DFT results

nickel monoaluminide (NiAl) (Pm-3m, cubic), Cu_Ni–O_Ni pair (with O off-center), CsCl-type structure, 108-site supercell, pair separation 4.39 Å, ideal site separation 4.96 Å, 1 shared host neighbour(s), O coordinated by 4 Al and 1 Ni by r²SCAN → minimum O-Al distance 1.96 Å, distance of the oxygen atom from its nominal lattice position 1.15 Å